DFT results

1. AlN, zinc-gallium pair (Zn_Al–Ga_Al), charge 0, spin 1/2, about Cs symmetry, nucleus: Al with 4 N at 1.87 to 1.90 Å, 1.9 Å from the atom with the most spin, mean of 2 alike: r2SCAN on HSE06 geometries aluminum-27 nuclear quadrupole coupling eQV_zz/h 4.45 MHz, Voronoi spin population of the atom -0.003 electrons